Simulation summary

Formula & Case & Theory & Remark & log10 of the defect diffusivity in cm²/s, charge +1, 100 °C & log10 of the defect diffusivity in cm²/s, charge +1, 200 °C & log10 of the defect diffusivity in cm²/s, charge +1, 300 °C & log10 of the defect diffusivity in cm²/s, charge +1, 400 °C \\
\hline
interstitial H in amorphous InGaZnO$_{4}$ (cooling rate of 270 × 10¹² K/s) & 168-atom sample no. 5 & DD-PBE0 + transition-state theory with r2SCAN prefactors & a learned potential made the glass; the activation energy is too high, to judge by measurements; the highest saddle's energy is only estimated & -15.0 & -12.1 & -10.3 & -9.0 \\